Calculated properties

* CaZrC4 in No. 2, +3.6% biaxial strain in the (001) plane, other dimensions held: DFT (LDA) density of states at the Fermi level 0.290 states/eV per atom